Within PET-OMat-S (machine-learned potential), the (010) orthorhombic LaNi2Zn5 surface [Immm, no. 71] (film 10.8 angstroms in thickness) is found to have a surface energy of 1.0 J/m². Neutral Va_Te (site 1 of 2) in rhombohedral Cd5Zn3S6Te2 [R3m, no. 160] (48-atom host supercell) was studied in r2SCAN meta-GGA (remark: doubtful), where its net spin moment of the cell equals 0.201 μB and its largest spin moment on one atom equals 0.050 μB. A sheet of GaGeSe [R-3m] (1 layer) was studied in HSE06+D3, where its theoretical smallest direct gap equals 1.357 eV. Within DFT (PBEsol), the (110) orthorhombic Hf2InB2 surface [Cmmm, no. 65] (film 6.1 angstroms in thickness) is found to have a surface energy of 2.5 J/m². The (110) surface of BaCd2 [Imma] (11.0 Å film) was studied in r2SCAN meta-GGA, where its work function equals 2.9 eV. Within HSE06 hybrid DFT, neutral Va_Al (site 4 of 4) in monoclinic In4Al4P7As [Pm, no. 6] (32-atom host supercell) is found to have a theoretical widest gap near the Fermi level of 1.441 eV and a theoretical gap between filled and empty levels of 0.000 eV. Within optB88-vdW, neutral Va_In (site 1 of 2) in tetragonal Pd12In3Sn [P4/mmm, no. 123] (32-atom host supercell) is found to have a density of states within about 0.4 eV of the Fermi level of 0.792 states/eV per atom. monoclinic SrPb2Te2Se [C2/m, no. 12] was studied in vdW-DF3-opt2 (remark: doubtful: it includes the strain energy of another functional's geometry), where its energy of formation equals -0.9 eV per atom.